Simulation summary

Calculations on orthorhombic titanium orthosilicate (space group Cmmm) (+1.5% biaxial strain parallel to (001)) with PET-MAD-S 1.6 (machine-learned potential) yield an energy relative to the unstrained cell of 5.515 meV/atom and a mean in-plane stress, positive in tension of 6.229 GPa. Calculations on akimotoite (magnesium metasilicate) (space group R-3) (-1.5% biaxial strain parallel to (0001)) with PBE yield an energy relative to the unstrained cell of 6.901 meV/atom and a mean in-plane stress, positive in tension of -8.339 GPa. With PBEsol, we obtain for Sc2InAlN4 (space group P2/m) (+1.8% shear strain between [100] and [010]) an energy relative to the unstrained cell of 1.459 meV/atom and a shear stress of 2.384 GPa. Calculations on trigonal Ga2AlP2As (space group P3m1) (-3.6% biaxial (0001) strain at constant perpendicular cell length) with GFN1-xTB (tight binding) yield an energy relative to the unstrained cell of 32.56 meV/atom and a mean in-plane stress, positive in tension of -7.157 GPa. With rigid-ion Morse (force field), we obtain for trigonal CoZnO2 (space group P3m1) (+2.4% biaxial (0001) strain at constant perpendicular cell length) an energy relative to the unstrained cell of 12.43 meV/atom and a mean in-plane stress, positive in tension of 6.630 GPa. With PBE, we obtain for orthorhombic ordered AlP0.25As0.75 (space group Amm2) (+2.25% biaxial (001) strain at constant perpendicular cell length) an energy relative to the unstrained cell of 10.88 meV/atom and a mean in-plane stress, positive in tension of 3.285 GPa. With PBEsol+D3, we obtain for rhombohedral GaAlO3 (space group R-3) (-0.8% biaxial strain parallel to (0001)) an energy relative to the unstrained cell of 1.817 meV/atom and a mean in-plane stress, positive in tension of -4.036 GPa. With SevenNet-l3i5 (machine-learned potential), we obtain for orthorhombic HfMoSi (space group Pnma) (+1.5% biaxial strain parallel to (001)) an energy relative to the unstrained cell of 4.919 meV/atom and a mean in-plane stress, positive in tension of 3.033 GPa. Calculations on ZrBr4 (space group P2/c) (-1.5% biaxial strain in the (001) plane) with PET-OMat-S+D3(BJ) (machine-learned potential) yield an energy relative to the unstrained cell of 0.966 meV/atom and a mean in-plane stress, positive in tension of -0.337 GPa. With PET-OMAD-S (machine-learned potential), we obtain for tetragonal RuCu3 (space group P4/mmm) (+1.5% shear, axes [110] and [001]) an energy relative to the unstrained cell of 0.792 meV/atom and a shear stress of 1.411 GPa. With PBE, we obtain for Ca2SnTeO6 (space group C2/m) (+0.5% biaxial strain in the (001) plane) an energy relative to the unstrained cell of 0.338 meV/atom and a mean in-plane stress, positive in tension of 0.992 GPa. Calculations on orthorhombic FeNiB (space group Fmmm) (-1% biaxial strain parallel to (100)) with MACE-MPA-0 (machine-learned potential) yield an energy relative to the unstrained cell of 2.653 meV/atom and a mean in-plane stress, positive in tension of -4.845 GPa. With SevenNet-0 (machine-learned potential), we obtain for an isolated sheet of IrRuCl6 (+1% uniaxial strain along the shortest lattice vector) an energy relative to the unstrained cell of 0.260 meV/atom and a uniaxial stress, positive in tension of 0.202 N/m. Calculations on HfSnGe2O8 (space group Cmm2) (+2.4% biaxial strain in the (010) plane, other dimensions held) with SevenNet-l3i5 (machine-learned potential) yield an energy relative to the unstrained cell of 20.73 meV/atom and a mean in-plane stress, positive in tension of 11.62 GPa. Calculations on monoclinic Ga5N2As3 (space group C2) (-3% biaxial (100) strain at constant perpendicular cell length) with PET-OMat-S (machine-learned potential) yield an energy relative to the unstrained cell of 22.75 meV/atom and a mean in-plane stress, positive in tension of -7.205 GPa. Calculations on monoclinic Ga4Al2Sb2PN3 (space group Pm) (+2.4% strain along the [001] axis, no transverse cell relaxation) with MACE-MPA-0 (machine-learned potential) yield an energy relative to the unstrained cell of 3.759 meV/atom and a uniaxial stress, positive in tension of 2.576 GPa.